formula & functional & remark & log10 of the forward reaction rate per site in s⁻¹ at unit coverages and 200 °C & log10 of the forward reaction rate per site in s⁻¹ at unit coverages and 300 °C & log10 of the forward reaction rate per site in s⁻¹ at unit coverages and 400 °C & log10 of the reverse rate coefficient in s⁻¹ per surface site at 300 °C, for unit coverages of the reacting species \\
\hline
surface reaction Ru(C2H5)* + O* ⟶ Ru(CH3CH)* + OH* on the Ru(10-11) slab & harmonic transition-state theory on optB88-vdW//rev-vdW-DF2 & the same calculation in rev-vdW-DF2 missed its lab check on barriers; the barrier may be too low, as DFT didn't follow the whole path & -2.3 & 0.3 & 2.1 & 5.6 \\